Simulation summary

crystal, space group, method, result
tetragonal BiCu2GaSe4, #121, HSE06, calculated least direct gap 1.58 eV; calculated band gap with spin-orbit coupling 0.44 eV; calculated least direct gap with spin-orbit coupling 1.06 eV
monoclinic Cs2La2PaSe6, #12, HSE06, calculated least direct gap 2.17 eV
trigonal Br6CdInNa, #149, HSE06, calculated least direct gap 3.59 eV; calculated band gap with spin-orbit coupling 3.41 eV; calculated least direct gap with spin-orbit coupling 3.47 eV
orthorhombic CoPaPb2S5, #36, r²SCAN, calculated least direct gap 0.52 eV; calculated band gap with spin-orbit coupling 0.33 eV
tetragonal Ca4S5Sn, #139, r²SCAN, calculated least direct gap 0.57 eV; calculated band gap with spin-orbit coupling 0.52 eV
monoclinic Br4K2O2U, #12, HSE06, calculated least direct gap 3.49 eV; calculated band gap with spin-orbit coupling 3.17 eV; calculated least direct gap with spin-orbit coupling 3.22 eV
Cs2KCrF6, Fm-3m, GW (G0W0 from r2SCAN), calculated least direct gap 6.82 eV; calculated band gap with spin-orbit coupling 6.79 eV; distance between the two spins' valence tops 3.33 eV; distance between the two spins' conduction bottoms 0.99 eV; quasiparticle weight at valence top 0.77; quasiparticle weight at conduction bottom 0.78
triclinic AsGeP, #1, HSE06, calculated least direct gap 1.70 eV; calculated band gap with spin-orbit coupling 1.35 eV
baylissite (K2Mg(CO3)2·4H2O), -, HSE06, calculated least direct gap 6.81 eV; calculated band gap with spin-orbit coupling 6.79 eV
triclinic C8H9NO, #2, r2SCAN+rVV10, calculated least direct gap 3.62 eV
SrAcCuO4, Cmcm, HSE06, calculated least direct gap 1.93 eV; calculated band gap with spin-orbit coupling 1.93 eV
tetragonal F4PdYb, #140, HSE06, calculated least direct gap 2.01 eV
orthorhombic Al2BaS2Se2, #66, r2SCAN+rVV10, calculated least direct gap 3.64 eV
monoclinic C12H9ClN2O4S, #9, HSE06, calculated least direct gap 3.10 eV; calculated band gap with spin-orbit coupling 3.06 eV
dolomite (C2CaMgO6), -, HSE06, calculated least direct gap 7.68 eV; calculated band gap with spin-orbit coupling 7.21 eV
triclinic AgCaO8W2, #2, HSE06, calculated least direct gap 1.90 eV; calculated band gap with spin-orbit coupling 1.64 eV